Computed values

At the r²SCAN+rVV10 level, the band of the scissor of SiH2 bonded to Ge and Si (one mode per cell) at the reacting site after the step Si2H6(g) → Si2H5* + H* (at two bonded surface atoms (bare Ge and bare Ge)) on otherwise H-covered Ge(110) (1.4 nm² cell) (remark: not checked against measurements; the product may have lower forms) shows an infrared intensity (per cell, field normal to the surface) of 8.2 km/mol.
At the rev-vdW-DF2 level, the band of the antisymmetric C-H stretch of CH3 bonded to Ir (2 modes per cell) at the reacting site after the step GaMe3 → GaMe2* + Me* on adsorbate-free Ir(111) (1.0 nm² cell) (remark: not checked against measurements; the product may have lower forms) shows an infrared intensity (per cell, field normal to the surface) of 0.0 km/mol.
At the rev-vdW-DF2 level, the band of the bend of NH bonded to two Si (mixed with the antisymmetric Si-N stretch of NH bonded to two Si; the 2nd highest in wavenumber of 3 such; one mode per cell) at the reacting site before the step N-HfCl3* + NH3 → N-HfCl2(NH2)* + HCl (earlier: HfCl4 binds at N-H and loses Cl as HCl) on (0001) face of beta-Si3N4 carrying 6.0 NH2 sites and 6.0 NH sites per nm² (1.5 nm² cell) (remark: not checked against measurements) shows an infrared intensity (per cell, field normal to the surface) of 4.4 km/mol.
At the DFT (PBEsol) level, the band of the Si-O stretch of OH bonded to Si (mixed with the bend of OH bonded to Si; motion of the slab's own bonds; 6 modes per cell) at the reacting site before the step O-H* + SiMe2(NMe2)2 → O-SiMe2(NMe2)* + HNMe2 on α-cristobalite SiO2(101) with 4.9 single silanols per nm² (1.6 nm² cell) (remark: not checked against measurements; rough, from few k-points) shows an infrared intensity (per cell, summed over both in-plane directions) of 740 km/mol.
At the r²SCAN+rVV10 level, the band of the antisymmetric C-H stretch of CH3 bonded to Si (2 modes per cell) at the reacting site before the step Cl* + SiMe3* → SiMe3Cl (earlier: SiMe3Cl dissociates at its bond to Cl) on bare Mo(110) (1.1 nm² cell) (remark: not checked against measurements) shows an infrared intensity (per cell, field normal to the surface) of 3.5 km/mol.
According to r²SCAN+rVV10, the band of the Hf-O stretch of OH bonded to Hf (one mode per cell) at the reacting site after the step O-H* + O-Hf(OH)3* → (O)2Hf(OH)2* + H2O (earlier: HfCl4 binds at O-H and loses Cl as HCl, then H2O replaces the grafted group's Cl with OH, releasing HCl (three times)) on hydroxylated monoclinic HfO2(-111), with 2.3 terminal OH and 2.3 bridging OH per nm² (1.3 nm² cell) (remark: not checked against measurements; the product may have lower forms) has an infrared intensity (per cell, field normal to the surface) of 120 km/mol.
At the DFT (PBEsol) level, the band of the skeletal bend at N bonded to two C and Hf (mixed with the antisymmetric Hf-N stretch of N bonded to two C and Hf; rock of CH3 bonded to N; one mode per cell) at the reacting site after the step O-H* + Hf(NMe2)4 → O-Hf(NMe2)3* + HNMe2 on hydroxylated MgO(111), with 13.1 bridging OH per nm² (0.9 nm² cell) (remark: not checked against measurements; the product may have lower forms; rough, from few k-points) shows an infrared intensity (per cell, summed over both in-plane directions) of 49 km/mol.
According to DFT (PBEsol), the band of the O-H stretch of hydrogen-bonded OH bonded to Al, Ga and In (one mode per cell) at the reacting site after the step O-H* + O-AlMe2* → (O)2AlMe* + CH4 (earlier: AlMe3 monomer binds at O-H and loses Me as CH4) on amorphous InGaZnO4 slab bearing 6.9 OH per square nanometer of surface (1.2 nm² cell) (remark: not checked against measurements; one small patch, and a learned potential made the glass; another conformer than in r2SCAN+rVV10; the product may have lower forms) has an infrared intensity (per cell, field normal to the surface) of 0.1 km/mol.
According to DFT (PBEsol), the band of the bend of GeH bonded to Ge and two Si (4 modes per cell) at the reacting site before the step BH3(g) + H* → BH2* + H2(g) (at a surface Ge atom next to Ge) on H-capped (001) face of silicon with 2×1 periodicity (2.4 nm² cell) (remark: not checked against measurements) has an infrared intensity (per cell, field normal to the surface) of 0.1 km/mol.
At the rev-vdW-DF2 level, the band of the antisymmetric Al-N stretch of N bonded to two Al and two C (mixed with the skeletal bend at N bonded to two Al and two C; one mode per cell) at the reacting site after the step SiMe3* → SiMe2* + Me* (earlier: SiMe3(NMe2) dissociates at its bond to NMe2) on bare Al(111) (1.1 nm² cell) (remark: not checked against measurements; the product may have lower forms) shows an infrared intensity (per cell, field normal to the surface) of 0.6 km/mol.
According to r²SCAN+rVV10, the band of the bend of SiH bonded to Ge and two Si (2 modes per cell) at the reacting site after the step AsH3(g) → AsH2* + H* (at the two atoms of one dimer (bare Si and bare Si)) on clean Si0.5Ge0.5(001)(2×1) (2.5 nm² cell) (remark: not checked against measurements; the product may have lower forms) has an infrared intensity (per cell, field normal to the surface) of 0.1 km/mol.
At the r²SCAN+rVV10 level, the band of the symmetric Hf-O stretch of O bonded to two Al and Hf (mixed with the Al-O stretch of O bonded to two Al and Hf; skeletal bend at Al bonded to six O; one mode per cell) at the reacting site after the step O-H* + O-Hf(OH)3* → (O)2Hf(OH)2* + H2O (earlier: HfCl4 binds at O-H and loses Cl as HCl, then H2O replaces the grafted group's Cl with OH, releasing HCl (three times)) on hydroxylated α-Al2O3(0001), with 15.3 bridging OH per nm² (1.4 nm² cell) (remark: not checked against measurements; the product may have lower forms) shows an infrared intensity (per cell, field normal to the surface) of 58 km/mol.
According to DFT (PBEsol), the band of the rock of CH3 bonded to C (mixed with the twist of CH2 bonded to C and Zn; the 3rd highest in wavenumber of 4 such; 3 modes per cell) at the reacting site after the step ZnEt2 → ZnEt* + Et* on Ru(0001), with a quarter layer of O in hcp hollows (2×2) (1.0 nm² cell) (remark: not checked against measurements; the product may have lower forms) has an infrared intensity (per cell, field normal to the surface) of 2.8 km/mol.
According to rev-vdW-DF2, the band of the bend of OH bonded to three La (mixed with the antisymmetric La-O stretch of OH bonded to three La; the 5th highest in wavenumber of 6 such; 6 modes per cell) on hydroxylated hexagonal La2O3(0001), with 10.0 OH per nm² (1.2 nm² cell) (remark: not checked against measurements; one of several forms of this termination) has an infrared intensity (per cell, field normal to the surface) of 17 km/mol.
At the DFT (PBEsol) level, the band of the torsion of CH3 bonded to N (one mode per cell) at the reacting site after the step Hf(NMe2)4 → Hf(NMe2)3* + NMe2* on bare (10-10) facet of GaN (1.0 nm² cell) (remark: not checked against measurements; the product may have lower forms) shows an infrared intensity (per cell, field normal to the surface) of 0.0 km/mol.
At the rev-vdW-DF2 level, the band of the O-H stretch of OH bonded to Ga (4 modes per cell) at the reacting site before the step O-H* + SiMe3(NMe2) → O-SiMe3* + HNMe2 on GaAs(110), with one OH on each top Ga and one H on each top As (1.4 nm² cell) (remark: not checked against measurements) shows an infrared intensity (per cell, field normal to the surface) of 35 km/mol.